DFT results

formula  symmetry  system  observed  functional  calculated maximum gap around the Fermi energy [eV]  calculated energy of the lowest unoccupied state relative to the highest occupied state [eV]
ilmenite-type ZnTiO3  R-3, no. 148  gold-on-zinc substitution (Au_Zn), 1 in 8  undoped ZnTiO3 (R-3): band gap = 3.06 eV  r2SCAN+D3(BJ)-ATM  1.034  0.739